Calculated properties

Al$_{2}$Cs$_{2}$As$_{2}$O$_{7}$ [Imm2] by DFT-r2SCAN -> largest thickness-shear coupling k² 7.1 %, largest thin-film piezoelectric coefficient e$_{31}$,f 0.54 C m⁻², (e$_{31}$,f²/ε)_max 4.8 GPa
cubic perovskite EuCsCl$_{3}$ by r²SCAN+rVV10 (remark: without LO-TO splitting) -> highest phonon wavenumber at q = 0 (without LO–TO splitting) 245 cm^-1
TaBa$_{2}$N$_{3}$ [C2/c], mobile holes (h⁺) by r²SCAN with spin–orbit coupling -> thermoelectric power at 900 K and a carrier density of 1e+18 cm⁻³ 826 μV K⁻¹, thermoelectric power at 900 K and a carrier density of 1e+19 cm⁻³ 628 μV K⁻¹, thermoelectric power at 900 K and a carrier density of 1e+20 cm⁻³ 429 μV K⁻¹, thermoelectric power at 900 K and a carrier density of 1e+21 cm⁻³ 233 μV K⁻¹
orthorhombic BaH$_{2}$, mobile electrons by HSE06 with spin–orbit coupling -> thermoelectric power at 600 K and a carrier density of 1e+18 cm⁻³ -645 μV K⁻¹, thermoelectric power at 600 K and a carrier density of 1e+19 cm⁻³ -447 μV K⁻¹, thermoelectric power at 600 K and a carrier density of 1e+20 cm⁻³ -254 μV K⁻¹, thermoelectric power at 600 K and a carrier density of 1e+21 cm⁻³ -94 μV K⁻¹
TiSe$_{3}$ [P2$_{1}$/m] by r²SCAN with spin–orbit coupling (remark: The undoped crystal's own electrons and holes change the coefficient by 10 μV/K or more up to 10¹⁹ per cm³ at 300 K, up to 10²⁰ at 600 K and up to 10²⁰ at 900 K, and the second set's often at heavier doping and lower temperature too. Those values, of which some even have their sign reversed, hang on the gap, and on giving electrons and holes the same relaxation time. r2SCAN usually makes a gap too narrow. HSE06 gives these bands a gap of 0.46 eV) -> undoped electrical conductivity over relaxation time along the third principal axis at 300 K 0.046 ×10¹⁸ per Ω m s, undoped electrical conductivity over relaxation time along the third principal axis at 600 K 0.33 ×10¹⁸ per Ω m s, undoped electrical conductivity over relaxation time along the third principal axis at 900 K 0.75 ×10¹⁸ per Ω m s
MgCaSrP$_{2}$ [Cmc2$_{1}$] by DFT-r2SCAN -> powder d$_{eff}$ 7.30 pm/V, d$_{max}$ for E(2ω) ∥ E(ω) 11.5 pm/V, Miller's delta 0.032 pm/V
YLiSe$_{2}$ [R$\bar{3}$m] by DFT-r2SCAN -> one-dimensional r.m.s. amplitude of vibration of lithium atoms at 0 K 0.121 Å, one-dimensional r.m.s. amplitude of vibration of yttrium atoms at 0 K 0.041 Å, one-dimensional r.m.s. amplitude of vibration of selenium atoms at 0 K 0.043 Å
BiTeS [C2/m] by HSE06 with spin–orbit coupling -> Seebeck coefficient α at 300 K without doping -55 μV K⁻¹, Seebeck coefficient α at 600 K without doping -121 μV K⁻¹, Seebeck coefficient α at 900 K without doping -141 μV K⁻¹
Na2CoS2 [Ibam] by DFT-r2SCAN -> one-dimensional r.m.s. amplitude of vibration of sodium atoms at 0 K 0.075 Å, one-dimensional r.m.s. amplitude of vibration of cobalt atoms at 0 K 0.049 Å, one-dimensional r.m.s. amplitude of vibration of sulfur atoms at 0 K 0.058 Å
CdHgS$_{2}$ [P$\bar{4}$m2] by r²SCAN+rVV10 -> rms displacement of Hg along c at 298 K 0.197 Å, Hg RMS displacement ⊥ c at 298 K 0.182 Å, rms displacement of Cd along c at 298 K 0.146 Å, Cd RMS displacement ⊥ c at 298 K 0.147 Å, rms displacement of S along c at 298 K 0.131 Å, S RMS displacement ⊥ c at 298 K 0.135 Å
Sc3AlO6 [R-3] by DFT-r2SCAN -> % change in a per 1% change in cell volume 0.30, % change in c per 1% change in cell volume 0.40
Bi$_{2}$NdO$_{4}$I [P4/mmm], at 600 K by DFT-r2SCAN -> wavenumber below which vibrational modes carry 50% of the heat current 62 cm^-1, wavenumber below which vibrational modes carry 90% of the heat current 288 cm^-1
Cd$_{2}$TeS [P$\bar{4}$m2] by r²SCAN+rVV10 -> one-dimensional r.m.s. amplitude of vibration of cadmium atoms at 298 K 0.148 Å, one-dimensional r.m.s. amplitude of vibration of tellurium atoms at 298 K 0.130 Å, one-dimensional r.m.s. amplitude of vibration of sulfur atoms at 298 K 0.126 Å
Ca$_{4}$As$_{2}$Te [Fd$\bar{3}$m] by r²SCAN and r²SCAN+rVV10 -> highest LO frequency of the IR-active modes 252 cm^-1
La3NiPd2Sn3 [P-62m] by DFT-r2SCAN -> room-temperature resistivity 42.0 μΩ·cm
Cs2Li2ThTe4 [C2/m] by r²SCAN+rVV10 -> Cs-projected mean phonon frequency 55 cm^-1, Li-projected mean phonon frequency 296 cm^-1, Th-projected mean phonon frequency 89 cm^-1, Te-projected mean phonon frequency 88 cm^-1